Calculated properties

| compound | symmetry | case | functional | remark | result |
|---|---|---|---|---|---|
| In-Ga-O in the amorphous phase (In:Ga at. ratio 1:2) | - | In atom (bonded to 5 O; 3.19 Å from the defect) at an O vacancy holding one H (charge +1; as H on metal; the missing O was bonded to 1 In and 2 Ga; nearest metals Ga at 1.7 Å, In at 2.2 Å, Ga at 2.4 Å, In at 3.2 Å and Ga at 3.6 Å) | HSE06 on r2SCAN geometries | such values missed their lab check, which had only other elements; a learned potential made the glass | ¹¹⁵In quadrupolar coupling constant C_Q -317 MHz |
| Si(100)-(2×1), with one F on each dimer atom | - | C atom (in C6H16NSi; bonded to H, N and 2 C; one of 2 alike) of reacted SiH3(NiPr2) (split into C6H16FNSi (with F from the slab, with no bond to the surface) and H (on Si)), coverage 0.85 per nm² | r2SCAN ΔSCF on r2SCAN+rVV10 geometries | its lab check passed, but had no case like this; other products may be lower | C 1s binding energy (referenced to the vacuum level of the adsorbate-free surface, calibrated to one measured line) 291.31 eV |
| AlN | - | Mo incorporated on the Al sublattice (Mo_Al), charge 0, spin 1/2, about Cs symmetry, nucleus: Al with 4 N at 1.87 to 1.91 Å, 3.3 Å from the atom with the most spin, mean of 2 alike | PBEsol on HSE06 geometries | the ground state is unsure | net spin within the atom's Voronoi cell 0.004 electrons |
| all-amorphous HfO₂-on-InGaZn₄O₇ stack | - | O atom (bonded to 1 Ga at 1.88 Å and 3 Zn at 2.02 to 2.17 Å; 5.0 Å from the defect's centre; 5.8 Å into the amorphous InGaZn4O7 from the other interface) at an O vacancy (charge 0; 5.5 Å into the amorphous InGaZn4O7 from the interface) in a stack | PBEsol ΔSCF on HSE06 geometries | atoms' shifts narrowly missed their lab check; one small model of the interface | O 1s core-level shift with respect to the mean binding energy in the interior of a-InGaZn₄O₇ without the defect 0.16 eV; O 1s core-level shift in the initial-state approximation, relative to the average for atoms inside the amorphous InGaZn₄O₇ in the absence of the defect 0.06 eV; final-state contribution to the O 1s core-level shift relative to the mean line inside defect-free amorphous InGaZn₄O₇ 0.10 eV |
| Ru(0001)-(2×2) with 0.25 ML of O in hcp sites | - | surface Ru atom (bonded to 9 Ru, and to N of the adsorbate; 1.1 Å below the adsorbate-free surface's top heavy atom; one of 2 alike) beside intact adsorbed SiH2(NMe2)2, adsorbed at an areal density of 0.99/nm² | PBEsol ΔSCF on r2SCAN+rVV10 geometries | its lab check passed, but had no case like this; at best metastable, as a reacted form is lower; a bond of the surface opens | BE(Ru 3d5/2) relative to the Fermi edge with single-line experimental calibration 279.77 eV; Ru 3d5/2 BE shift from the substrate signal -0.23 eV |
| HfO2 | Pca21 | N on O's site next to Sc on Hf's site, charge +1, spin 1/2, on the O site with 3 Hf at a mean 2.10 Å, about C1 symmetry, nucleus: Hf with 7 O at 2.05 to 2.41 Å, 3.22 Å from the atom with the most spin | hybrid DFT (HSE06) | the electron may be partly the host's own | net spin within the atom's Voronoi cell 0.008 electrons; site-projected net spin of p character (PAW sphere) 0.001 electrons; d-projected spin magnetization within the atom's PAW sphere 0.005 electrons |
| first TS of aqueous Si–N scission in the silicon nitride cluster model Si(OH)₃–NHSi(OH)₃ by HF with added H₃PO₄ | - | 3 further explicit waters, etchant at 1 mol/L, its parts already together, associative path; at this point: Si-F forms and 2 H transfers | B3LYP-D4/C-PCM | - | Si–N(leaving group) distance 1.888 angstrom; abs(ν_imag) 240 1/cm; bond-forming Si–F distance 2.260 angstrom; ∠(forming bond, bond to LG) 174 deg |
| gas-phase protolysis W((CH3)3CN)2(N(CH3)2)2 + N2H4 → W((CH3)3CN)2(N(CH3)2)(NH2NH) + HN(CH3)2 | - | - | transition-state theory with Eckart tunneling on ωB97M-V//ωB97X-D3(BJ) | this method missed its lab check on rates | log10 of the ratio of reaction rate to collision rate at 100 °C in the high-pressure limit -11.4; log10 of the ratio of reaction rate to collision rate at 200 °C in the high-pressure limit -10.5; log10 of the ratio of reaction rate to collision rate at 300 °C in the high-pressure limit -9.7; log10 of the ratio of reaction rate to collision rate at 400 °C in the high-pressure limit -9.2 |
| TiN(100) with 2 O substituted for each N at 2.8 per nm², from the bare surface | - | recoil ejection of TiO3 from the surface, outward kick normal to the surface on all of TiO₃ including shared ligands, 3 Ti-N and 8 O-Ti bonds to the surface, Ti 1.64 Å below the highest atom, A = 0.71 nm², T = 0 K | PBEsol on r2SCAN geometries | not checked against measurements | unrelaxed binding energy of TiO₃ (cost of removal as a neutral unit, all atoms fixed) 16.31 eV |
| Se-substituted 2H-MoTe₂ (P63/mmc, 6.25% of the Te sublattice, 1.6×10²¹ dopants/cm³) | - | layered bulk crystal, periodic neutral dopants, pristine r2SCAN+rVV10 cell, no SOC | LAK on r2SCAN+rVV10 geometries | the same calculation in HSE06 missed its lab check | theoretical doping-induced band gap change between the host-like band edges -0.015 eV |
| Ni(CO) adsorbed on Si-terminated NiSi₂(111) precovered with 15.6 Ni per nm² | - | slab area 1.15 × 10⁻¹⁴ cm² per cell | rev-vdW-DF2 | - | shortest adsorbate-surface Ni-Ni bond length 2.31 angstrom; minimum adsorbate–surface Ni–Si distance 2.72 angstrom; length of the Ni–C bond in the adsorbed state 1.75 angstrom; length of the C–O bond in the adsorbed state 1.15 angstrom |
| a-In–Ga–Zn–O with cation ratio In:Ga:Zn = 1:3:2 | - | O atom (neighbours Ga at 1.78 Å (which has 4 O), In at 2.04 Å (5 O), In at 2.13 Å (5 O)), no defects, quench #8, broadening = 1 eV, energy calibrated to expt. ZnO peak | r2SCAN with half a core hole | such values missed their lab check; a learned potential made the glass | O K-edge XANES onset energy at σ = 0.25 Mb 531.97 eV; E_centroid (O K-edge XAS, 528–548 eV) 539.19 eV; energy position of peak 1 of 2 in the O K-edge X-ray absorption near-edge structure 534.4 eV; position of the 2nd of 2 oxygen K-edge absorption peaks 538.2 eV |
| MgO | Fm-3m | Cu on Mg's site, net spin 1 μB at charge 0 and 0 μB at charge -1 | DFT (r2SCAN) | this method missed its lab check | E(0/−) - E_VBM 3.10 eV; E_CBM - E(0/−) 2.59 eV |
| clean α-Al₂O₃(0001) | - | Ta atom (bonded to 4 N, and to O of the surface) of intact adsorbed Ta(NtBu)(NEt2)3, adsorbed at an areal density of 0.73/nm² | HSE06 ΔSCF on r2SCAN+rVV10 geometries | not checked against measurements; partly dissociated, with a bond stretched by over 18%; less sure for a transition metal in a compound | core-level Ta 4f7/2 binding-energy shift (relative to Ta bonded to 4 N in gaseous Ta(NtBu)(NEt2)3) 1.24 eV |
| Si₀.₅Ge₀.₅(100)-2×1 with one Cl saturating the dangling bond of each dimer atom | - | etch step (*Ge)GeCl3 + HCl(g) → *GeH + GeCl4(g) (HCl breaking the last Ge-Ge back bond; once the site has reacted with 2 Cl2), on the Ge atom starting with three Ge–Cl bonds (2.17, 2.17, 2.18 Å) and one Ge–Ge bond (2.57 Å), rupture of the 2.57 Å bond, 1.22 nm² per cell | r2SCAN+rVV10 | includes the strain of a crowded layer; may include the relief of strain in an etched pit; one random arrangement of the alloy | product Ge-H bond length (new bond) 1.52 angstrom |
| Al₂Cu | I4/mcm | molybdenum atoms randomly occupying aluminum lattice sites, c = 2.9/100 per lattice site, or 4% relative to Al sites only | DFT (PBEsol) | - | density of states at the Fermi level 0.36 states/(eV atom) |
| bixbyite In₂O₃ | - | As incorporated on the O sublattice (As_O), spin state with total moment 0 μB for defect charge +5 and 1 μB for defect charge +4, metastable form of the defect at charge +5 | HSE06 + one-dimensional multiphonon theory | it has rearranged away from the named sites; one charge is never the lowest (negative U); an unsure charge correction; one vibration describes it poorly; from an extrapolated curve; other routes probably dominate; such values missed their lab check badly, and real capture can be far faster | direct MPE electron capture cross section at room temperature (initial charge +5) 7.5e-20 cm²; direct MPE electron capture cross section at 150 K (initial charge +5) 1.8e-24 cm²; direct MPE electron capture cross section at 450 K (initial charge +5) 2.9e-18 cm²; direct multiphonon electron capture coefficient at room temperature for the defect in charge state +5 1.9e-12 cm³/s; activation energy of the electron capture cross-section near 300 K, charge state +5 0.29 eV |
| hydrogen interstitial (H_i) in the vicinity of the interface between HfO₂/SiO₂ and Si₀.₇₅Ge₀.₂₅(001) coherently strained to silicon | - | 0.3 Å into the amorphous SiO2 from interface 4, the lower (001) face of Si0.75Ge0.25 against SiO2, bonded to 1 O at charge +1, bonded to 1 Si at charge -1 | DFT (r2SCAN) | one site in one model; its rebonding leaves an atom further out short of a bond; not converged with the cell's size; its depth differs with its charge; the same calculation in HSE06 missed its lab check | effective U for charge state 0 -1.38 eV |
| gaseous TeCl(NHMe) | - | name: chloro(methylamido)tellurium | binary-encounter-Bethe (BEB) theory on G0W0 levels//ωB97X-D3(BJ) | not checked against measurements | peak position of the electron-impact ionization cross section 64 eV |
| amorphous In-Ga-Zn oxide (In:Ga:Zn = 2:1:2) | - | O atom (bonded to 3 In and 1 Zn; 2.82 Å from the defect) at an O vacancy (charge 0; the missing O was bonded to 3 In and 1 Zn; nearest metals In at 1.7 Å, Zn at 1.8 Å, In at 2.1 Å, In at 2.6 Å and Zn at 3.5 Å) | DFT (r2SCAN) | such values missed their lab check; a learned potential made the glass | ¹⁷O quadrupolar coupling constant C_Q -2.80 MHz; electric field gradient asymmetry parameter 0.16 |
| ordered AlSb₀.₅As₀.₅ | P-4m2 | F incorporated on the Sb sublattice (F_Sb), ordered phase of the alloy | hybrid DFT (HSE06) | a charge may not be stable | maximum stable charge state, q_max 2 e; lowest charge state that is stable 0.00 e |
| F* + Si₂H₆* → HF* + SiH₃SiH₂* on Si-terminated Mo₅Si₃(110) | - | - | harmonic transition-state theory on RPBE//rev-vdW-DF2 | an earlier saddle may be higher; a reactant or product has no intact minimum | log10 of the reverse rate coefficient in s⁻¹ per surface site at 300 °C, for unit coverages of the reacting species 8.0 |
| B₂Zr | P6/mmm | vacancy-assisted Sn migration, Zr-site substitutional–vacancy pair, vacancy also on the Zr site | DFT (r2SCAN) | not checked against measurements; may not be converged with the cell's size | solute–vacancy binding energy (positive = attractive) 0.52 eV |
| IrSi | Pnma | MnP-type, b < a < c, (001)[010] shear, all other stress components relaxed | DFT (r2SCAN) | - | interatomic distance of the most elongated Ir-Si neighbor pair at 13% applied shear strain 2.676 angstrom; interatomic distance of the most elongated Ir-Si neighbor pair at 14% applied shear strain 2.716 angstrom; interatomic distance of the most elongated Ir-Si neighbor pair at 17.5% applied shear strain 2.796 angstrom |